[PET-OMAD-S+D3(BJ) (machine-learned potential)] HfZrS2Se2 (space group Cm): ΔE_f = -1.51 eV/atom
[PBE+rVV10L] sodium lanthanum oxide(110) surface (space group I41/amd), slab thickness = 5.1 Å (remark: doubtful: it includes the strain energy of another functional's geometry): E_surf = 1.37 J m⁻²
[r2SCAN+rVV10] B2 TiRu (space group Pm-3m): density of states within about 0.2 eV of the Fermi energy = 0.230 states/eV per atom, average Fermi velocity = 6.958 10⁵ m/s
[DFT (PBEsol)] ordered AlP0.6As0.4(100) surface (space group Imm2), slab thickness = 5.9 Å: E_surf = 0.97 J m⁻²